GFN1-xTB (tight binding) gives Mo3NbS4Se4 (space group P3m1) a near-Fermi-level density of states (DOS, window half-width ≈ 0.4 eV) of 0.299 states/eV per atom.